Computed values

formula	case	theory	result
one vanadium atom on an unsupported 1T-phase TiS₂ monolayer with one sulfur vacancy on the upper side	deposited from above, final relaxed position	r²SCAN+rVV10	net atomic charge of V from Bader analysis 0.91 e; Hirshfeld spin population of V, N↑ − N↓ 3.05 Bohr magnetons; net magnetic moment (spin) 1 Bohr magnetons; shortest V-S distance 2.35 Å; shortest V-Ti distance 2.95 Å
one V atom on free-standing monolayer 1T-PtS2 with two S vacancies, one in each face and as close as they can be	where it lands	r²SCAN+rVV10	net atomic charge of V from Bader analysis 1.25 e; Hirshfeld spin population of V, N↑ − N↓ 1.41 Bohr magnetons; net magnetic moment (spin) 1 Bohr magnetons; shortest V-Pt distance 2.35 Å